{"formula": "bcc W(110) roughened by a compact island of about half a monolayer of its own atoms", "case": "114 Å² surface cell", "xc": "LAK + Boltzmann transport", "remark": "the same calculation in r2SCAN missed its lab check", "1 - p (0 for a specular surface)": 0.685, "resistivity increase due to surface scattering times film thickness, per surface, for thick films, averaged over the direction of current flow [μΩ cm nm]": 11.18, "one surface's contribution to (ρ − ρ0)d in a thick film with current along [001] [μΩ cm nm]": 14.97, "one surface's contribution to (ρ − ρ0)d in a thick film with current along [11̄0] [μΩ cm nm]": 7.36}
{"formula": "RuAl(110) (CsCl structure type) with a single F atom adsorbed per surface supercell", "case": "surface cell area 101 Å²", "xc": "r²SCAN + Boltzmann transport", "remark": "this method missed its lab check on pure metals", "1 - p (0 for a specular surface)": 0.549, "resistivity increase due to surface scattering times film thickness, per surface, for thick films, averaged over the direction of current flow [μΩ cm nm]": 5.99, "one surface's contribution to (ρ − ρ0)d in a thick film with current along [001] [μΩ cm nm]": 1.99, "one surface's contribution to (ρ − ρ0)d in a thick film with current along [11̄0] [μΩ cm nm]": 9.98, "diffuse electron scattering cross section per defect [Å²]": 13.9, "surface-defect resistivity increase times thickness, referred to the clean surface, per 1 nm⁻² of defects [μΩ cm nm]": 1.51}